DFT results

Compound & Symmetry & System & Functional & Result \\
\hline
Li$_{3}$NdSb$_{2}$ & P$\bar{3}$m1, no. 164 & - & DFT-HSE06 & intrinsic carrier density at 300 K 2.2e+18 cm^-3; intrinsic carrier density at 600 K 1.2e+19 cm^-3; intrinsic carrier density at 900 K 3e+19 cm^-3 \\
Ag$_{2}$AlF$_{5}$ & Immm, no. 71 & - & DFT-r2SCAN & ΔH$_{f}$ -2.54 eV per atom \\
SrAlTaO$_{5}$ & C2/c, no. 15 & - & DFT-r2SCAN & Fröhlich coupling constant α for holes 5.09; hole polaron binding energy 389 meV; average LO phonon energy 71 meV \\
Sr$_{3}$SnTe$_{4}$ & P4/mmm, no. 123 & free carriers (electrons) & HSE06 with spin–orbit coupling & Seebeck coefficient S at T = 900 K and doping concentration 1e+18 cm⁻³ -560 μV K⁻¹; Seebeck coefficient S at T = 900 K and doping concentration 1e+19 cm⁻³ -372 μV K⁻¹; Seebeck coefficient S at T = 900 K and doping concentration 1e+20 cm⁻³ -199 μV K⁻¹; Seebeck coefficient S at T = 900 K and doping concentration 1e+21 cm⁻³ -86 μV K⁻¹ \\
SrLaON & Pmma, no. 51 & T = 300 K & DFT-r2SCAN & intragranular κ$_{lat}$ along the a axis (grain size 100 nm) 8.8 W/mK; phonon thermal conductivity in the b direction inside one 100 nm grain 4.7 W/mK; phonon thermal conductivity in the c direction inside one 100 nm grain 4.6 W/mK \\
TlCuZrS$_{3}$ & Cmcm, no. 63 & free carriers (electrons) & HSE06 with spin–orbit coupling & (S²σ/τ)_max at T = 300 K 20 ×10¹⁰ W/(m K² s); (S²σ/τ)_max at T = 600 K 41 ×10¹⁰ W/(m K² s); (S²σ/τ)_max at T = 900 K 59 ×10¹⁰ W/(m K² s) \\
scandium tantalate & C2/c, no. 15 & free carriers (electrons) & HSE06 with spin–orbit coupling & Seebeck coefficient S at T = 900 K and doping concentration 1e+18 cm⁻³ -779 μV K⁻¹; Seebeck coefficient S at T = 900 K and doping concentration 1e+19 cm⁻³ -581 μV K⁻¹; Seebeck coefficient S at T = 900 K and doping concentration 1e+20 cm⁻³ -384 μV K⁻¹; Seebeck coefficient S at T = 900 K and doping concentration 1e+21 cm⁻³ -196 μV K⁻¹ \\
AgAuSe$_{4}$ & P2/c, no. 13 & - & DFT-r2SCAN & mean Ag on-site force constant 44 N/m; mean Au on-site force constant 182 N/m; mean Se on-site force constant 121 N/m \\
BaSrSiS$_{4}$ & P2$_{1}$/m, no. 11 & - & r²SCAN+rVV10 & axial strain ε$_{a}$ (%) at a volume strain of 1% 0.56; axial strain ε$_{b}$ (%) at a volume strain of 1% 0.33; percent change in lattice parameter c per 1% change in volume 0.05 \\
Mn$_{2}$TeS$_{6}$ & C2/m, no. 12 & T = 300 K & r²SCAN+rVV10 & frequency at which the normalised accumulated lattice thermal conductivity reaches 50% 58 cm^-1; frequency at which the normalised accumulated lattice thermal conductivity reaches 90% 139 cm^-1 \\
GdRuO4 & C2/c & - & DFT-r2SCAN & mean Gd on-site force constant 199 N/m; mean Ru on-site force constant 539 N/m; mean O on-site force constant 201 N/m \\
In7GeIrO8 & F-43m & - & DFT-r2SCAN & maximum TSM electromechanical coupling k² 3.8 %; maximum effective transverse piezoelectric coefficient e$_{31}$,f 0.71 C/m2; energy harvesting figure of merit in the optimum orientation 3.4 GPa \\